Computed values

PBEsol run on W2MoN3 in P-6m2, -2% uniaxial strain along [1-100] finished: mean transverse strain = 0.495 %
PBE run on Li2TiWO6 in R3, -0.75% uniaxial strain along [0001] finished: mean transverse strain = 0.180 %
PBEsol run on Ca2ClN in No. 166, -1% uniaxial deformation along [0001] finished: mean transverse strain = 0.184 %
PBE run on O7Ru2Sr3 in No. 139, -1.5% uniaxial deformation along [110] finished: mean transverse strain = 0.463 %
PBEsol run on HfN6Nb5 in No. 187, +2.4% uniaxial deformation along [11-20] finished: mean transverse strain = -0.549 %
PBE run on NiAs-type MnSe in No. 194, +1% uniaxial deformation along [1-100] finished: mean transverse strain = -0.267 %
r2SCAN run on LuS4V in No. 141, -2% uniaxial deformation along [110] finished: mean transverse strain = 0.810 %
PBEsol run on Co6Nb7 in No. 166, -0.5% uniaxial deformation along [0001] finished: mean transverse strain = 0.155 %